At the PET-OMat-S+D3(BJ) (machine-learned potential) level, the (110) surface of LiGaSi (F-43m) (4.1 Å film) shows a γ_surf of 1.02 J m-2. According to BLYP, a GaAu₂LaSi(100) slab (P4/nmm) (6.5 Å film) (remark: doubtful: it includes the strain energy of another functional's geometry) has a γ_surf of 0.78 J m-2. According to N12, an Al₂Ag₅(101̄1) slab (R3̄m) (12.5 Å film) (remark: doubtful: it includes the strain energy of another functional's geometry) has a γ_surf of 1.03 J m-2. According to PET-MAD-S 1.6 (machine-learned potential), a HgMgSe₂(010) slab (Cm) (6.4 Å film) has a γ_surf of 0.39 J m-2. According to GAM, the (100) surface of ZrNbGa (P4/nmm) (3.8 Å film) (remark: doubtful: it includes the strain energy of another functional's geometry) has a γ_surf of 2.32 J m-2. According to HSE03, an AgCeSi₂(001) slab (Cmcm) (8.3 Å film) (remark: doubtful: it includes the strain energy of another functional's geometry) has a γ_surf of 1.18 J m-2. According to r2SCAN+D3(BJ), a CsCl-type cesium hydride(110) slab (10.5 Å film) (remark: doubtful: it includes the strain energy of another functional's geometry) has a γ_surf of 0.25 J m-2. At the r2SCAN level, an Al₃BNP₃(010) slab (Cm) (8.7 Å film) shows a γ_surf of 0.58 J m-2.